DFT results

- N6RuSc5 in P-3m1: DFT (r2SCAN) average DOS within approximately ±0.4 eV of the Fermi level 0.262 states/eV per atom